monoclinic Au₂InPd₇Sn₂ [Cm, No. 8], under an applied pressure of 10 GPa / DFT (PBEsol) / electronic DOS in a window of about ±0.4 eV centered on the Fermi energy 0.403 states/eV per atom
rhombohedral TiSiC₂ [R3m, No. 160], ordered R3m structure with 38% unlike-atom pairs / PET-OMAD-S (machine-learned potential) / shear modulus (VRH average) 70.85 GPa / Young's modulus (Voigt–Reuss–Hill average) 187.9 GPa / elastic stiffness constant C11 322.3 GPa / elastic stiffness constant C12 107.2 GPa / elastic stiffness constant C13 102.9 GPa / elastic stiffness constant C33 354.1 GPa
tetragonal Na₃AsS₄ [I4̄2m, No. 121] / PET-OMAD-S (machine-learned potential) (remark: doubtful: it relaxed to a cell whose proportions differ from the given one's by over 8%) / E_form -0.69 eV atom⁻¹
NaSrSbCl6 [P312], on the lattice of NaCaSbCl6 / HLE17 (remark: doubtful) / m_e* 2.42 m₀
orthorhombic ScHfNO₂ [I2₁2₁2₁, No. 24], ε_biax = +2% in the (001) plane / WC / calculated minimum direct band gap 2.365 eV
orthorhombic Ba₃SrGe₂O₈ [Amm2, No. 38], shear strain of +4.5% between the [100] and [010] directions / mBJ / m_e* 0.51 m₀
orthorhombic Fe₂NiAl₂B₂ [Cmmm, No. 65] / r2SCAN meta-GGA / magnetic moment per atom 0.44 Bohr magnetons per atom
MnBAsO [Pmc21] / PBEsol+U / magnetic moment per atom 0.00 Bohr magnetons per atom
Pb3Te4 [R-3m] / DFT-LDA (remark: doubtful: it includes the strain energy of another functional's geometry) / E_form -0.20 eV atom⁻¹
tetragonal GaAl₄N₅ [I4̄, No. 82], under uniaxial strain of +2% in the [110] direction / DFT (PBEsol) (remark: without LO-TO splitting) / maximum zone-center phonon frequency (no LO-TO splitting) 713 cm^-1
monoclinic ZrSnSSe₃ [Cm, No. 8] / HSE06 hybrid DFT (remark: doubtful) / calculated bandgap energy 0.23 eV
monoclinic In₂Al₆AsPSb₆ [Cm, No. 8] / SOGGA11-X / calculated bandgap energy 2.29 eV
Li6PO5F [F-43m] / DFT (PBEsol) / median ħω of optical transitions 11.20 eV
monoclinic SrCa₂YTe₄ [P2/m, No. 10] / r2SCAN meta-GGA / mean atomic volume 32.5 Å³ per atom
cubic CuCr₄AlSe₈ [F4̄3m, No. 216] / DFT (PBEsol) / magnetic moment per atom 0.85 Bohr magnetons per atom
orthorhombic Ti₂Cl₃Br₃ [Amm2, No. 38], ε_biax = +1.5% in the (010) plane / r2SCAN+D3(BJ) / calculated minimum direct band gap 0.467 eV
GdMgAsO [P4/nmm] / v2-sregTM / magnetic moment per atom 1.75 Bohr magnetons per atom
monoclinic YScTl₂S₄ [P2/m, No. 10] / mBJ / calculated minimum direct band gap 1.881 eV
tetragonal Ir₂PtAl₃ [P4/mmm, No. 123], at the lattice parameters of Co₂PtAl₃ / HSE06 hybrid DFT / electronic DOS in a window of about ±0.2 eV centered on the Fermi energy 0.141 states/eV per atom
GeSiO4 [I41md], +1.5% biaxial strain in the (001) plane / DFT (PBEsol) / calculated minimum direct band gap 2.861 eV
orthorhombic Pb₃CdTe₄ [Amm2, No. 38] / vdW-DF3-opt1 / calculated minimum direct band gap 0.757 eV
trigonal Ni₂PdSn₂ [P3m1, No. 156], ε_biax = +1% in the (0001) plane / DFT-LDA / electronic DOS in a window of about ±0.2 eV centered on the Fermi energy 0.461 states/eV per atom
tetragonal Pt₂Cu₃ [I4/mmm, No. 139] / BEEF-vdW / E_form -0.12 eV atom⁻¹
hexagonal VSe [P6₃/mmc, No. 194], ε_biax = +1% in the (0001) plane / TASK (remark: not the ground state) / electronic DOS in a window of about ±0.2 eV centered on the Fermi energy 0.238 states/eV per atom / avg. Fermi velocity v_F 1.629 10⁵ m/s / spin polarization near E_F 100 % / largest on-site spin moment 2.785 μ_B
monoclinic Co₂BiAsS₂ [P2₁, No. 4], at the lattice parameters of Ir₂BiAsS₂ / HSE06 hybrid DFT / average nearest-neighbor distance 2.395 Å / mean distance d_avg of the 6 nearest atoms from the Co site 2.494 Å
tetragonal Pt₅Ni₄Au [P4/mmm, No. 123] / BEEF-vdW / electronic DOS in a window of about ±0.2 eV centered on the Fermi energy 1.220 states/eV per atom / spin polarization near E_F -46.53 % / largest on-site spin moment 0.710 μ_B
R-Nb₂O₅ / MGGAC / calculated bandgap energy 3.01 eV; vs experiment: Nb2O5 (phase not stated): band gap 3.4 eV (n-type)
hexagonal Pt₂Al [P6₃/mmc, No. 194] / PET-OMat-S (machine-learned potential) / shear modulus (VRH average) 39.87 GPa / Young's modulus (Voigt–Reuss–Hill average) 112.1 GPa / elastic stiffness constant C11 274.5 GPa / elastic stiffness constant C12 221.9 GPa / elastic stiffness constant C13 125.9 GPa / elastic stiffness constant C33 302.1 GPa
hexagonal In₂SnO [P6₃/mmc, No. 194] / DFT (PBEsol) / mean atomic volume 20.1 Å³ per atom
tetragonal AgAlGeS₄ [I4̄, No. 82], under uniaxial strain of +1% in the [001] direction / TASK / median ħω of optical transitions 7.435 eV
rhombohedral ScAl₂CNO [R3̄m, No. 166] / HSE06 hybrid DFT / calculated bandgap energy 1.09 eV
monoclinic Mn₅B₂ [C2/c, No. 15], under uniaxial strain of +3% in the [010] direction / DFT (PBEsol) / mean atomic volume 9.2 Å³ per atom